Calculated properties

Within MACE-MPA-0 (machine-learned potential), a neutral sulfur vacancy (3-fold site) in MgLa4OS6 [P6_3mc, no. 186] (relative to the pure elements, supercell of 24 atoms) is found to have a defect formation energy of 3.68 eV.

A neutral zinc-on-cadmium antisite defect in zinc cadmium titanium oxide ZnCdTi2O6 [R3, no. 146] (relative to the pure elements, supercell of 40 atoms) was studied in DFT-r2SCAN, where its defect formation energy equals -0.40 eV.

A neutral tungsten-on-tantalum antisite defect in Ta-W compound Ta3W4 [R3, no. 146] (35-atom supercell, W-rich conditions) was studied in optB88-vdW (remark: doubtful: it includes the strain energy of another functional's geometry), where its defect formation energy equals -0.34 eV.

Within DFT-PBE, a neutral F interstitial in RbBiF6 [R-3] (under +2% of biaxial strain in the (0001) plane, 24-atom cell, from the pure elements) is found to have a defect formation energy of 0.83 eV.

A neutral aluminum-on-gallium antisite defect (site 1 of 3) in indium gallium aluminum nitride InGa3Al2N6 [P3m1, no. 156] (relative to the pure elements, supercell of 36 atoms) was studied in WC (remark: doubtful: it includes the strain energy of another functional's geometry), where its defect formation energy equals -1.76 eV.

Within PET-OMAD-S (machine-learned potential), a neutral Si-on-Ti antisite in TiMoSi2 [Pmn21] (32-atom cell, from the pure elements) is found to have a defect formation energy of 3.66 eV.

A neutral tellurium vacancy in ZnCdSeTe [P3m1, no. 156] (relative to the pure elements, supercell of 36 atoms) was studied in DFT-PBE (remark: doubtful: it includes the strain energy of another functional's geometry), where its defect formation energy equals 2.37 eV.

A neutral sulfur-on-molybdenum antisite defect (site 4 of 4) in Mo4S6TeSe [Cm, no. 8] (relative to the pure elements, supercell of 24 atoms) was studied in PET-OMat-S+D3(BJ) (machine-learned potential), where its defect formation energy equals 4.84 eV.

A neutral Ca vacancy in Ca6HfO8 [Fm-3m] (30-atom cell, from the pure elements) was studied in MACE-MPA-0 (machine-learned potential), where its defect formation energy equals 7.49 eV.

A neutral titanium vacancy (site 1 of 2) in titanium tungsten tantalum carbide TiWTaC3 [Pm, no. 6] (relative to the pure elements, supercell of 24 atoms) was studied in AM05 (remark: doubtful: it includes the strain energy of another functional's geometry), where its defect formation energy equals 5.39 eV.

A neutral phosphorus vacancy (site 3 of 4) in Al2Ga3P4As [Cm, no. 8] (relative to the pure elements, supercell of 30 atoms) was studied in DFT-PBE (remark: doubtful: it includes the strain energy of another functional's geometry), where its defect formation energy equals 3.75 eV.

A neutral nickel vacancy (site 2 of 2) in NiKPS4 [P4_2/mnm, no. 136] (relative to the pure elements, supercell of 28 atoms) was studied in WC (remark: doubtful: it includes the strain energy of another functional's geometry), where its defect formation energy equals 1.77 eV.

A neutral arsenic-on-tin antisite defect in chalcopyrite cadmium tin arsenide (relative to the pure elements, supercell of 32 atoms) was studied in DFT-r2SCAN, where its defect formation energy equals 1.27 eV.

Within DFT-r2SCAN, a neutral nitrogen vacancy (site 6 of 6) in AlB5N6 [Cm, no. 8] (relative to the pure elements, supercell of 36 atoms) (remark: doubtful: it includes the strain energy of another functional's geometry) is found to have a defect formation energy of 6.89 eV.

Within DFT-PBE, a neutral aluminum vacancy in Ru-Ni-Al compound RuNiAl2 [P4/mmm, no. 123] (relative to the pure elements, supercell of 32 atoms) (remark: doubtful: it includes the strain energy of another functional's geometry) is found to have a defect formation energy of 3.42 eV.

A neutral sulfur-on-selenium antisite defect in GaCuSSe [Cc, no. 9] (32-atom supercell at +0.75% (001) epitaxial strain ({001} in tetragonal indexing), pure-element chemical potentials) was studied in WC (remark: doubtful: it includes the strain energy of another functional's geometry), where its defect formation energy equals -0.14 eV.